First-principles data

| formula | symmetry | system | method | remark | result |
|---|---|---|---|---|---|
| delta-Al₃Pd₂ | - | +1.5% isotropic strain within the (112̄0) plane | MEAM (force field) | - | volume 15 Å³/atom |
| GaAlAsSb | R3m | - | SevenNet-l3i5 (machine-learned potential) | - | volume 27 Å³/atom |
| CdCaCl₄ | #12 | - | PBEsol+D3 | - | theoretical smallest direct gap 3.925 eV |
| Pb₂Cs₂Cl₃Br₃ | #8 | +1.6% isotropic strain within the (100) plane | PET-OMAD-S+D3(BJ) (machine-learned potential) | - | volume 37 Å³/atom |
| Si₃TiO₈ | #215 | - | rSCAN | doubtful: it includes the strain energy of another functional's geometry | formation energy -2.1 eV/atom |
| Bi₄CrMo | #5 | uniaxially strained by +3% along [001] | LDA | doubtful: the run may have ended in a false, metastable or unconverged electronic or spin state | net magnetic moment 0.0 μB/atom |
| Ti₄O₅ | #87 | under 12 GPa pressure | GFN1-xTB (tight binding) | - | volume 9 Å³/atom |
| Al₃YO₆ | #146 | uniaxially strained by -3.6% along [0001], zero transverse strain | LDA | - | energy relative to the unstrained cell 13.28 meV/atom; uniaxial stress, positive in tension -13.09 GPa |